When the reaction Zr(CH3O)(MeCp)2(CH3)* → Zr(CH3O)(MeCp)2(CH2)* + H* on Si-terminated ZrSi2(021) (axes c < a < b) is calculated with rev-vdW-DF2 (remark: this method puts whole depositions too far uphill), the reaction energy for separately adsorbed reactants and products is -0.82 eV.
When the reaction N-H* + Ni(iPr-amd)2 → N-Ni(iPr-amd)* + HiPr-amd (first ligand exchange; iPr-amd = N,N'-diisopropylacetamidinato) on β-Si3N4(0001) with 6.0 NH2 and 6.0 NH per nm² (1.50 nm² cell) is calculated with rev-vdW-DF2//r2SCAN+rVV10 (remark: not checked against measurements; its electronic state is in doubt), the E(separated products) − E(separated reactants) is 0.61 eV and the E_des of the gaseous product is 0.74 eV.
We ran RPBE//rev-vdW-DF2 on MoP(PF3)3* dissociation to Mo(PF3)3* and P* on the Mo/N termination of β-Mo2N(001) (remark: this method puts whole depositions too far uphill) and found that its reaction energy for separately adsorbed reactants and products is 0.10 eV.
When the NiSi(010) surface step SiCl2I(ad) → SiClI(ad) + Cl(ad) (Ni/Si-terminated, cell edges b < a < c) is calculated with r2SCAN+rVV10//rev-vdW-DF2 (remark: not checked against measurements), the reaction energy for separately adsorbed reactants and products is -0.95 eV.
We ran r2SCAN+rVV10//rev-vdW-DF2 on the reaction Al(CH3CH(CH2)CH3)(MeCp)* → Al(MeCp)* + CH3CH(CH2)CH3* on Al-terminated D023-ZrAl3(110) (remark: this method puts whole depositions too far uphill) and found that its reaction energy for separately adsorbed reactants and products is -0.20 eV.
When *Rh(CH2CHCHCH2) → *Rh(CH2CHCHCH) + *H over Rh(100) is calculated with r2SCAN+rVV10//rev-vdW-DF2 (remark: this method puts whole depositions too far uphill), the reaction energy for separately adsorbed reactants and products is -0.14 eV.
When CH3CH2I* → C2H5* + I* on ethylbenzene-precovered Mo(110) (1.7 molecules/nm²) (1.75 nm² cell, PhEt: ethylbenzene) is calculated with rev-vdW-DF2 (remark: not checked against measurements; the search may have missed a lower arrangement of the layer), the reaction energy for separately adsorbed reactants and products is -2.05 eV.
We ran RPBE//rev-vdW-DF2 on the reaction SiHOC(CH3)(CHC(CH3)(O))* → SiOC(CH3)(CHC(CH3)(O))* + H* on Ru(10-11) (remark: not checked against measurements) and found that its reaction energy for separately adsorbed reactants and products is -0.61 eV.
We ran HSE06-D3(BJ)//r2SCAN+rVV10 on the etch step (*N)(*O)2Si(NH2) + HF(g) + H2O(g) → (*O)2SiF(NH2) + *NH + H2O(g) (HF breaking the Si-N back bond, with H2O as the proton's relay) on amorphous Si2N2O surface with 1.7 NH2/nm², 3.4 OH/nm² and 3.4 NH/nm² (Si site, starting coordination 2 O (1.63, 1.64 Å) + 2 N (1.71, 1.72 Å), rupture of the 1.72 Å bond, lateral cell area 1.18 nm²) (remark: not checked against measurements; its edge-sharing tetrahedra may be unusually reactive; one patch of a glass that a learned potential made; one site of one small amorphous model; the surface is metastable, as it has a lower form) and found that its net energy change from isolated reactants to isolated products is -0.52 eV, its adsorbed product complex energy with respect to the isolated reactants is -1.08 eV and its desorption energy of the gas-phase product is 0.55 eV.
We ran RPBE//rev-vdW-DF2 on surface decomposition of SiF3N(CH3)2* to SiF2N(CH3)2* + F* on the Si termination of Mo5Si3(110) (remark: not checked against measurements) and found that its reaction energy for separately adsorbed reactants and products is -0.04 eV.
We ran r2SCAN+rVV10 on the reaction La-O + H2 → La-H + H-O of one molecule with one La-O bond in amorphous La2O3 (lowest found in a search over such bonds) (remark: this method missed its lab check on reaction energies; a learned potential made the glass; the search is unsure in glasses with a metal; the attacked bond doesn't fully break) and found that its ΔEr with respect to the isolated gas molecule and the empty glass host (exothermic if < 0) is -0.83 eV.
We ran r2SCAN+rVV10//rev-vdW-DF2 on the dissociation of adsorbed H2O into adsorbed OH and adsorbed H on the Si-terminated (011) surface of PtSi (b < a < c setting) precovered with 15.8 Si per nm² (A = 1.58 nm²) (remark: not checked against measurements; the surface itself rearranges; the layer rearranges into a lower form than its reference; an adsorbed state may be short-lived; the search may have missed a lower arrangement of the layer) and found that its reaction energy for separately adsorbed reactants and products is -1.70 eV.
When the reaction Si-CH3 + CH3OH → Si-OCH3 + CH4 of one molecule with one Si-CH3 bond in amorphous hydrogenated silicon carbide (a-SiC:H) containing 42 at.% hydrogen (Si40C44H60 model) (one low-TS site: 1.87 Å Si–C bond, target Si with 1 H and 3 C nearest neighbours, departing C with 3 H and 1 Si nearest neighbours at angles of 107°, 112° and 114° to the bond) is calculated with r2SCAN+rVV10 (remark: this method missed its lab check on reaction energies; the glass is a bond-switching model), the energy change on reaction (starting from the free gas and the empty glass, by-product lost to the gas phase, negative if energetically favoured) is -1.21 eV.
We ran rev-vdW-DF2 on the decomposition of adsorbed SiHBr3 to adsorbed SiBr3 and adsorbed H on silicon-terminated HfSi(210) (indexed with b < c < a) (remark: not checked against measurements) and found that its reaction energy for separately adsorbed reactants and products is -0.41 eV.
When the etch step (*Si)(*SiF)SiF2 + H(g) → (*SiF)SiHF2 + *Si• (H• breaking the Si-Si back bond; once the site has reacted with 1 F2) on Si(110) with a single fluorine atom chemisorbed on each first-layer silicon atom (in-plane cell area of 1.25 nm²) is calculated with r2SCAN+rVV10 (remark: not checked against measurements), the reaction energy from separated reactants to product is -1.92 eV.
We ran optB88-vdW//rev-vdW-DF2 on Si3H8* → SiH3SiH2* + SiH3* on NbSi2(10-12) with Si termination and a CH3 precoverage of 7.8 per nm² (A = 1.53 nm²) (remark: not checked against measurements; the surface itself rearranges; it may split as it lands; the layer rearranges into a higher form than its reference, and a lower one may exist; may include a further rebuilding of the surface) and found that its reaction energy for separately adsorbed reactants and products is -0.10 eV.
When the etch step (*Ge)2GeF2 + Br(g) → (*Ge)GeBrF2 + *Ge• (Br• breaking the Ge-Ge back bond; once the site has reacted with 1 F2) on Ge(100) 2×1 with both atoms of every dimer bearing one F (cell area 1.28 nm²) is calculated with rev-vdW-DF2//r2SCAN+rVV10 (remark: not checked against measurements; a structure isn't fully relaxed; its electronic state is in doubt; without the halogen atom's spin-orbit coupling), the reaction energy from the separated reactants to the product is -1.49 eV.
When the reaction Hf(N(CH3)2)3(NH3)* → Hf(N(CH3)2)3(NH2)* + H* on Hf/N-terminated HfN(100) is calculated with r2SCAN+rVV10//rev-vdW-DF2 (remark: this method puts whole depositions too far uphill), the reaction energy for separately adsorbed reactants and products is -2.15 eV.
We ran r2SCAN+rVV10 on the reaction Zr-O + HCl → Zr-Cl + H-O of one molecule with one Zr-O bond in Zr2Al2O7 (amorphous) (one site picked for a low TS, d(Zr–O) = 2.06 Å, CN(attacked Zr) = 7 O, CN(leaving O) = 1 Al + 2 Zr, angles to the bond at O = 101°, 137°) (remark: this method missed its lab check on reaction energies; a learned potential made the glass; other bonds change too; the search is unsure in glasses with a metal; the molecule falls apart with no barrier; the attacked bond doesn't fully break) and found that its ΔEr with respect to the isolated gas molecule and the empty glass host (exothermic if < 0) is -0.15 eV.
When the reaction O-H* + O-Fe(C5H5)* → (O)2Fe* + CpH (later ligand exchange; following O-H* + FeCp2 → O-Fe(C5H5)* + CpH; the grafted Fe is bonded to one O and one OH of the surface) on amorphous SiO2 with 4.1 OH per nm² (1.45 nm² cell) is calculated with RPBE//r2SCAN+rVV10 (remark: not checked against measurements; may be largely strain; one patch of a glass that a learned potential made; the path was followed in a higher electronic state), the reaction energy with products still adsorbed is 0.21 eV and the E_des of the gaseous product is 0.46 eV.
When the reaction Ga(CH3)3(g) → Ga(CH3)2* + CH3* (dissociative adsorption; Ga(CH3)2 goes to the Sb atom and CH3 to the Al atom) at two bonded surface atoms (bare Al and bare Sb) on bare AlSb(110) surface (surface supercell of 1.61 nm²) is calculated with rev-vdW-DF2//r2SCAN+rVV10 (remark: not checked against measurements), the reaction energy relative to the separated reactants is -1.36 eV.
When the reaction RuCl2(CO)3* + AlCl2* → RuCl(CO)3* + AlCl3* on Al/Ru-terminated RuAl(110) is calculated with r2SCAN+rVV10//rev-vdW-DF2 (remark: this method puts whole depositions too far uphill; the slab's lower magnetic state isn't used), the reaction energy for separately adsorbed reactants and products is -0.90 eV.
We ran rev-vdW-DF2 on the reaction SiH2I2* → SiH2I* + I* on Ni-terminated δ-Ni2Si(100) (axes b < a < c) precovered with 5.7 I per nm² (A = 1.05 nm²) (remark: not checked against measurements; an adsorbed state may be short-lived) and found that its reaction energy for separately adsorbed reactants and products is -0.25 eV.
When the reaction Ge-S + HBr → Ge-Br + H-S of one molecule with one Ge-S bond in GeS2 (amorphous) (one bond selected for low ETS, r = 2.35 Å, CN(attacked Ge) = 2 S, CN(leaving S) = 2 Ge, θ(Ge–S–Ge) = 83°) is calculated with PBE0-D3(BJ) on r2SCAN+rVV10 geometries (remark: the same calculation in r2SCAN+rVV10 missed its lab check on reaction energies; a learned potential made the glass), the ΔEr with respect to the isolated gas molecule and the empty glass host (exothermic if < 0) is -0.94 eV.
We ran optB88-vdW//rev-vdW-DF2 on CH3CHC(a) → CH2CHC(a) + H(a) on Ti5Si3(0001)-Si/Ti (remark: not checked against measurements; the program warned about an electronic state) and found that its reaction energy for separately adsorbed reactants and products is -0.97 eV.
When the reaction Al(N(CH3)2)3I* → Al(N(CH3)2)2I* + N(CH3)2* on Al/Cu-terminated η2-CuAl(001) (axes b < c < a) is calculated with r2SCAN+rVV10//rev-vdW-DF2 (remark: this method puts whole depositions too far uphill), the reaction energy for separately adsorbed reactants and products is -0.04 eV.
When the reaction Ti(N(CH3)2)3* → Ti(N(CH3)2)2* + N(CH3)2* on Si/Ti-terminated C54-TiSi2(131) (axes a < b < c) is calculated with rev-vdW-DF2 (remark: this method puts whole depositions too far uphill), the reaction energy for separately adsorbed reactants and products is -0.16 eV.
When cyclo[C(CH)CCCHCH](ads) → CHC(C)CHCHC(ads) on the Al-terminated (10-11) surface of Ni2Al3 is calculated with rev-vdW-DF2 (remark: not checked against measurements), the reaction energy for separately adsorbed reactants and products is 0.49 eV.
We ran rev-vdW-DF2 on H transfer to the surface (H2O* → OH* + H*) on the Si-terminated (112) slab of tetragonal WSi2 with a preadsorbed O layer of 14.5 atoms nm⁻² (A = 1.24 nm²) (remark: not checked against measurements; the surface itself rearranges; the layer rearranges into a higher form than its reference, and a lower one may exist; the layer rearranges into a lower form than its reference; the layer has a lower arrangement that the search missed; may include a further rebuilding of the surface) and found that its reaction energy for separately adsorbed reactants and products is -0.96 eV.
When the reaction Zn-O + H2 → Zn-H + H-O of one molecule with one Zn-O bond in ZnSnO3 (amorphous) (at a single typical bond 2.07 Å long, where the attacked zinc has 4 Zn–O bonds and the leaving oxygen has 3 O–Zn and 1 O–Sn bonds, the reacting one at 80°, 109° and 125° to the others) is calculated with r2SCAN+rVV10 (remark: this method missed its lab check on reaction energies; a learned potential made the glass; other bonds change too; the search is unsure in glasses with a metal; reducing the cations instead may be far more favourable; the energy may include a settling of the glass), the ΔEr with respect to the isolated gas molecule and the empty glass host (exothermic if < 0) is 1.56 eV.
We ran optB88-vdW//rev-vdW-DF2 on the decomposition of RhF4* to RhF3* + F* over Al/Rh-terminated RhAl(110) in the presence of preadsorbed atomic carbon (7.9 atoms/nm²) (A = 1.01 nm²) (remark: this method puts whole depositions too far uphill; the surface itself rearranges; the layer rearranges into a lower form than its reference; a bond is so stretched that an adsorbate may be little more than its pieces; an adsorbed state may be short-lived; the layer rearranges into a higher form than its reference, and a lower one may exist; the layer has a lower arrangement that the search missed; may include a further rebuilding of the surface; the layer is metastable) and found that its reaction energy for separately adsorbed reactants and products is -2.01 eV.
When the reaction SiH3(NiPr2) → SiH3* + NiPr2* (dissociative adsorption) on Ta(110) clean surface (surface supercell of 1.23 nm²) is calculated with r2SCAN+rVV10 (remark: not checked against measurements; other bonds change too), the reaction energy relative to the separated reactants is -4.47 eV.